{"formula": "Cd2HgS3", "sg": "Cmc21", "case": "(010)-oriented surface, 10.8 Å slab", "xc": "vdW-DF2", "ionization energy [eV]": 6.0}